Within RPBE, monoclinic GePd$_{4}$Si$_{3}$ (space group Pm, no. 6) (remark: doubtful: it includes the strain energy of another functional's geometry) is found to have a ΔH$_{f}$ of -0.44 eV per atom.